Computed values

the gas-phase dissociative electron attachment e⁻ + MgHEt → MgEt⁻ + H by CCSD(T)//ωB97X-D3(BJ) (remark: not checked against measurements) => thermodynamic threshold energy at 0 K 2.01 eV
SiMe3(NEt2) adsorbed on bare RuO2(110), coverage 0.85 per nm², reacted: split into SiC6H16N (on O) and CH3 (on Ru), 1 Si-C bond opened by vdW-DF2 (remark: the same calculation in r2SCAN+rVV10 missed its lab check; other products may be lower) => ΔE_ads, reactive, from the gas phase (exothermic < 0) -2.39 eV
the gas-phase dissociative electron attachment e⁻ + ReO2F2 → ReOF2⁻ + O by r2SCAN-D4//ωB97X-D3(BJ) (remark: not checked against measurements; a ground state's spin is unsure) => thermodynamic threshold energy at 0 K 4.52 eV
low-density amorphous InGaZnO4 (5.24 g/cm³), O atom (bonded to 4 In; to 3 In without the defect; 3.18 Å from the defect) at an O vacancy (charge 0; the missing O was bonded to 1 In, 1 Ga and 1 Zn; nearest metals Zn at 1.6 Å, Ga at 1.8 Å, In at 2.5 Å, Zn at 2.6 Å and In at 3.1 Å) by r2SCAN meta-GGA (remark: such values missed their lab check; a learned potential made the glass) => ¹⁷O C_Q -3.84 MHz, asymmetry ηQ of the quadrupole coupling tensor 0.42
O3 adsorbed on the fluorinated m-HfO2(-111) surface with a surface F density of 18.3 nm⁻², molecular adsorption, coverage 0.76 nm⁻² by r2SCAN+rVV10 (remark: the surface is metastable, as it has a lower form) => shortest adsorbate–surface O–Hf distance 2.60 Å, maximum change in O–O bond length upon adsorption 0.018 Å
a-SiO2 (4.1 OH/nm²), reaction O-[C3H9Si]* + AlMe2(OiPr) → O-AlMe(OiPr)* + [C3H9Si]Me (AlMe2(OiPr) = isopropoxodimethylaluminium) at a full inhibitor layer of (dimethylamino)trimethylsilane (bound by SiMe3(NMe2) + H* → SiC3H9* + C2H7N; 2.8 per nm²), less one molecule per cell,, slab cell with a surface area of 1.45 nm² by rev-vdW-DF2//r2SCAN+rVV10 (remark: not checked against measurements; one patch of a glass that a learned potential made; the slab has a lower form) => transition-state level, with the zero of energy at the separated reactants 0.78 eV, activation energy from the adsorbed state 1.69 eV, ΔEr for forming the adsorbed products from the non-interacting reactants -1.12 eV, energy of the separated products relative to the separated reactants -1.18 eV
gas-phase reaction ZrCl3(NHiPr) → ZrCl3 + NHiPr by ωB97M-V//PBE0-D3(BJ) (remark: not checked against measurements) => bond dissociation enthalpy at 298 K 399.6 kJ mol⁻¹, ΔG_rxn at 298 K and 1 bar 344 kJ mol⁻¹, ΔG_rxn at 500 K and 1 bar 304 kJ mol⁻¹, ΔG_rxn at 700 K and 1 bar 265 kJ mol⁻¹
an adlayer of CH3CH(CH2)CH3 on Al-terminated Al3Ta(110), 1.4 nm² cell by optB88-vdW//rev-vdW-DF2 (remark: not checked against measurements) => average formation energy per adsorbate with respect to CH4 and H2 gases, 5.0 adsorbates/nm² 2.28 eV, average formation energy per adsorbate with respect to CH4 and H2 gases, 5.7 adsorbates/nm² 2.67 eV
B1 YP, after r2SCAN structural relaxation by r2SCAN + SOC => resistivity–mean free path product, constant-λ approximation 104 ×10⁻¹⁶ Ω m²
V adatom on freestanding O-doped divacancy graphene with 4 O atoms substituted at the vacancy edge by RPBE on r2SCAN+rVV10 geometries (remark: the same calculation in r2SCAN+rVV10 missed its lab check) => −ΔE_ads at the most stable site, relative to the free atom 2.57 eV, ETS (through-sheet penetration, free atom = 0) -0.72 eV, energy change from an adatom on the pristine sheet to the most stable site -1.92 eV, ΔETS for passing through the sheet (ref. adatom on pristine sheet) -0.06 eV
dissociation of adsorbed AlClI2 into adsorbed AlI2 and Cl on the Al/Co-terminated CoAl(110) surface by harmonic transition-state theory on optB88-vdW//rev-vdW-DF2 (remark: the same calculation in rev-vdW-DF2 missed its lab check on barriers) => log10 of the reactive sticking probability at 300 °C 0.0
Ta in Im-3m, step along [1-10] on the (110) surface, no reconstruction, monolayer-high by RPBE on rescaled PBEsol geometries (remark: the same calculation in r2SCAN+rVV10 missed its lab check) => step line energy normalised by that of a step running along [001] 1.48, step formation energy β per unit length extrapolated to infinite terrace width from 4.9–14.8 Å wide terraces 169.3 meV/Å
pristine tungsten (110) substrate, surface W atom (bonded to 10 W, and to Al of the adsorbate; level with the adsorbate-free surface's top heavy atom; W-W 2.64 to 3.30 Å, W-adsorbate Al 2.70 Å; one of 2 alike) beside the adsorbed product of the step AlMe3 → AlMe2* + Me*, adsorbed at an areal density of 0.88/nm² by RPBE ΔSCF on r2SCAN+rVV10 geometries (remark: its lab check passed, but had no case like this; the product may have lower forms) => W 4f7/2 binding energy (referenced to the Fermi level, calibrated to one measured line) 30.93 eV, W 4f7/2 binding energy shift relative to the substrate peak -0.46 eV
clean TiN (100) facet, MoO2Cl2 adsorbed on a full inhibitor layer of trimethoxy(phenyl)silane (bound by SiPh(OMe)3 → SiC8H11O2* + CH3O*; 1.1 per nm²), slab cell with a surface area of 1.78 nm² by transition-state theory on r2SCAN+rVV10 (remark: not checked against measurements; its electronic state is in doubt; with estimated vibrations) => activation energy for molecular desorption from the Arrhenius equation at 400 °C 5.15 eV, log10 of the desorption prefactor of the molecularly adsorbed species in s⁻¹ at 400 °C 19.1, 250 °C rate constant for desorption as the intact molecule, as log10(k/s⁻¹) -30.5, 400 °C rate constant for desorption as the intact molecule, as log10(k/s⁻¹) -19.5, 550 °C rate constant for desorption as the intact molecule, as log10(k/s⁻¹) -12.4
rutile SnO2 in P42/mnm, substitutional N on the O site paired with substitutional Nb on the Sn site, charge 0, atom: Nb with 1 N at 1.86 Å and 5 O at 2.02 to 2.19 Å, part of the defect by PBEsol ΔSCF on r2SCAN geometries (remark: such values missed their lab check, which had only other elements; less sure, as charge may have moved towards the hole) => Nb 3d core-level shift with respect to Nb_Sn in the +1 charge state -1.20 eV
CH3C(CH3)NCCH2* → CH3C(CH2)NCCH2* + H* on the Si-terminated CoSi2(111) surface by optB88-vdW//rev-vdW-DF2 (remark: not checked against measurements) => reaction energy E_rxn, non-interacting separate adsorbates 0.14 eV